Computed values

zinc-blende GaAs [F-43m], Os on Ga's site, in its lowest form at each charge; DD-r²SCAN; isotropic elastic dipole in charge state +1 with the Fermi level at the VBM (positive for lattice expansion) -0.6 eV